PET-OMat-S (machine-learned potential) gives NbW2Ge2Si4 (space group Fmm2) (uniaxial strain ε = -0.75% along [010]) a volume of 14.5 Å³/atom. r2SCAN gives Ti3Cu2NiGa2Al (space group Amm2) a ΔEf of -0.43 eV per atom. PET-OMAD-S (machine-learned potential) gives GeTiO3 (space group P4mm) a volume of 12.5 Å³/atom. MS0 predicts that BaC4O4 (space group I4_1/amd) (remark: doubtful) has a directional harmonic mean hole mass ⟨1/mh*⟩⁻¹ of 3.007 m_0. r2SCAN gives TiVCr2N4 (space group Pmm2) (pressurized to 4.5 GPa) a unit cell dimension a of 2.949 Å, a b of 4.181 Å, a c of 5.871 Å, a density ρ of 5.938 g/cm3 and an average distance from each atom to its closest neighbor of 2.068 Å. PBEsol gives Zr2VAu (space group P4/mmm) (remark: without LO-TO splitting) a highest Γ-point phonon frequency of 224 cm⁻¹. SCAN predicts that Yb3InC (space group Pm-3m) (-1.5% uniaxial strain along [111], other dimensions held) has a DOS within ~0.2 eV of EF of 1.434 states/eV per atom. LDA gives Al3NbO7 (space group Pnma) a directional harmonic mean hole mass ⟨1/mh*⟩⁻¹ of 3.334 m_0. GW (G0W0@HSE06) predicts that CaZrN2 (space group R-3m) has a calculated VBM–CBM gap of 1.46 eV. vdW-DF-cx gives CsNa2BiSe4 (space group I-42m) a volume of 33.8 Å³/atom. r2SCAN gives ReRu2Sb (space group I4/mmm) a lowest zone-center optical phonon frequency (negative if imaginary) of 28.65 cm⁻¹. rVV10 predicts that CdTeMoO6 (space group P2_12_12) (lattice parameters set to CoTeMoO6 values) has a calculated minimum vertical band gap of 2.909 eV. In experiments on unstrained CdTeMoO6 (tetragonal, P-421m), the band gap is 3.59 eV. LDA gives Ni7AlGe2 (space group I4/mmm) (lattice parameters set to Pt7AlGe2 values) a DOS within ~0.2 eV of EF of 0.785 states/eV per atom. MACE-MPA-0 (machine-learned potential) predicts that Sr2CdSb2 (space group Cmc2_1) has a modulus of rigidity (Hill average) of 16.22 GPa, an aggregate Young's modulus Y (VRH) of 40.66 GPa, a Poisson's ratio (Voigt–Reuss–Hill average) of 0.253, a polycrystalline longitudinal sound velocity of 3.068 km/s, a polycrystalline shear wave velocity of 1.764 km/s and a Debye temperature (elastic) of 180.3 K. MACE-MPA-0 (machine-learned potential) gives Ti5Fe4Au (space group P4/mmm) a volume of 13.8 Å³/atom. r2SCAN gives Mg2CdGeS4 (space group Cm) (under biaxial strain of +3% in the (001) plane, other dimensions fixed) a calculated VBM–CBM gap of 0.41 eV.